Calculated properties

* orthorhombic LaPt2Ga5 (Immm): r²SCAN hyperbolic bandwidth 0.00 eV, absorptive part ε_2 of the interband dielectric function averaged from 800 to 2500 nm 32
* La3Pd4Ge2 (C2/m): r²SCAN hyperbolic bandwidth 0.00 eV, absorptive part ε_2 of the interband dielectric function averaged from 800 to 2500 nm 36